Calculated properties

| formula | symmetry | functional | theoretical Eg,dir − Eg (GLLB-SC) [eV] |
|---|---|---|---|
| Ti3Pt4Sb4 | I-42m | GLLB-SC | 0.27 |
| ordered Mg0.5Zn0.5Te | Pna21 | GLLB-SC | 0.00 |